First-principles data

boron arsenide (BAs) (F-43m, #216) (shear plane (111), shear direction [1-10], remaining stresses zero) was studied in DFT-r2SCAN (remark: this method missed its lab check), where its theoretical strength in shear τ_th (first local maximum of the Cauchy stress) equals 22.7 GPa and its ideal-strength-to-shear-modulus ratio equals 0.185.
Within RPBE, boron phosphide (BP) (F-43m, #216) (shear plane (111), shear direction [1-10], remaining stresses zero) (remark: the same calculation in r2SCAN missed its lab check) is found to have a theoretical strength in shear τ_th (first local maximum of the Cauchy stress) of 27.3 GPa.
SiC (F-43m) (in shear on (001) along [110], other stresses relaxed) was studied in HSE06 on r2SCAN geometries (remark: the same calculation in r2SCAN missed its lab check), where its τ_ideal (est. at r2SCAN γ_peak) equals 52.0 GPa.
Within DFT-r2SCAN, cobalt aluminide (CoAl) (Pm-3m, #221) ([001] shear on (110) at fixed hydrostatic p = 8 GPa, other σ_ij relaxed, σ and ε taken with respect to the unsheared state at p) (remark: not checked against measurements; run without spin, though a magnetic state lies lower at the highest stress) is found to have a theoretical strength in shear τ_th (first local maximum of the Cauchy stress) of 29.6 GPa and a critical engineering shear strain at the stress peak of 28 %.
Within DFT-r2SCAN, tantalum disilicide (TaSi₂) (P6₂22, #180) (C40 structure, (0001)[-12-10] shear, all other stress components relaxed) (remark: this method missed its lab check) is found to have a theoretical strength in shear τ_th (first local maximum of the Cauchy stress) of 22.6 GPa and an ideal-strength-to-shear-modulus ratio of 0.150.
platinum silicide (PtSi) (Pnma, #62) (MnP-type, b < a < c, (010)[100] shear, all other stress components relaxed) was studied in DFT-PBEsol (remark: the same calculation in r2SCAN missed its lab check; in r2SCAN the structure is unstable, or nearly so, even before it's strained; another distortion may set in much earlier; earlier instabilities weren't tested), where its theoretical strength in shear τ_th (first local maximum of the Cauchy stress) equals 7.38 GPa.
Within DFT-PBEsol, tungsten carbide (WC) (P-6m2, #187) (WC-type, (11-22)[-1-123] shear, other stress components relaxed) (remark: the same calculation in r2SCAN missed its lab check) is found to have a theoretical strength in shear τ_th (first local maximum of the Cauchy stress) of 76.7 GPa.
Mo3Al (Pm-3n) (Cr3Si-type structure, in shear on (011) along [100], other stresses relaxed) was studied in RPBE (remark: the same calculation in r2SCAN missed its lab check), where its theoretical strength in shear τ_th (first local maximum of the Cauchy stress) equals 21.9 GPa.
trinickel aluminide (Ni₃Al) (Pm-3m, #221) (L12, (111)[-1-12] shear, remaining stress components relaxed to zero) was studied in DFT-PBEsol (remark: this method missed its lab check; in PBEsol an instability sets in before the peak), where its theoretical strength in shear τ_th (first local maximum of the Cauchy stress) equals 18.1 GPa and its ideal-strength-to-shear-modulus ratio equals 0.272.
A periodically ordered alloy containing 1 Sn_Ge per 16 Ge lattice sites in germanium (Ge) (Fd-3m, #227) (charge-neutral Ge₁₅Sn cell with F-43m symmetry, sheared on the (111) plane in the [11-2] direction, remaining stresses relaxed to zero) was studied in DFT-r2SCAN (remark: not checked against measurements; earlier instabilities weren't tested), where its theoretical strength in shear τ_th (first local maximum of the Cauchy stress) equals 5.64 GPa, its critical engineering shear strain at the stress peak equals 28 % and its change in ideal shear strength relative to the pure host equals -8.8 %.
aluminum arsenide (AlAs) (F-43m, #216) (shear plane (110), shear direction [1-10], remaining stresses zero) was studied in DFT-r2SCAN (remark: this method missed its lab check; another distortion may set in much earlier), where its theoretical strength in shear τ_th (first local maximum of the Cauchy stress) equals 8.68 GPa and its ideal-strength-to-shear-modulus ratio equals 0.283.
titania (TiO₂) (P4₂/mnm, #136) (rutile type, shear system (010)[001], other stress components held at zero) was studied in HSE06 on r2SCAN geometries (remark: the same calculation in r2SCAN missed its lab check; in r2SCAN an instability sets in before the peak), where its τ_ideal (est. at r2SCAN γ_peak) equals 30.1 GPa.
Within DFT-r2SCAN, cobalt disilicide (CoSi₂) (Fm-3m, #225) (CaF2-type, under pure shear stress on (110) along [001]) (remark: this method missed its lab check; the structure may change to another form before the highest stress; in r2SCAN an instability sets in before the peak) is found to have a theoretical strength in shear τ_th (first local maximum of the Cauchy stress) of 24.4 GPa and an ideal-strength-to-shear-modulus ratio of 0.234.
Within DFT-PBEsol, TaC (Fm-3m) (in shear on (111) along [11-2], other stresses relaxed) (remark: the same calculation in r2SCAN missed its lab check; in r2SCAN an instability sets in before the peak) is found to have a theoretical strength in shear τ_th (first local maximum of the Cauchy stress) of 61.0 GPa.
trimolybdenum silicide (Mo₃Si) (Pm-3n, #223) (Cr₃Si-type, (011)[100] shear, other stress components relaxed) was studied in DFT-PBEsol (remark: the same calculation in r2SCAN missed its lab check; in r2SCAN an instability sets in before the peak), where its theoretical strength in shear τ_th (first local maximum of the Cauchy stress) equals 23.5 GPa.